- Cd4S3Te [#65]: r²SCAN crystal density 6.256 g/cm^3, nearest-neighbor distance averaged over all atoms 2.770 Å, unit-cell edge length a 7.985 Å, b-axis length 11.26 Å, c-axis length 3.977 Å, average nearest-neighbor distance at the 6-coordinate Cd site 2.818 Å
- C2H4N2S2 [#14]: r2SCAN+D3(BJ) crystal density 1.653 g/cm^3, nearest-neighbor distance averaged over all atoms 1.178 Å, unit-cell edge length a 3.897 Å, b-axis length 7.774 Å, c-axis length 8.303 Å, ∠(a, c) of the conventional cell 106.3 degrees
- Sc3GaN2 [#194]: r²SCAN crystal density 4.490 g/cm^3, nearest-neighbor distance averaged over all atoms 2.339 Å, unit-cell edge length a 3.213 Å, c-axis length 19.24 Å, average nearest-neighbor distance at the 12-coordinate Ga site 3.081 Å
- RbLiWO4 [P31c]: HSE06 crystal density 4.301 g/cm^3, nearest-neighbor distance averaged over all atoms 1.964 Å, unit-cell edge length a 5.608 Å, c-axis length 9.647 Å, average nearest-neighbor distance at the 4-coordinate W site 1.779 Å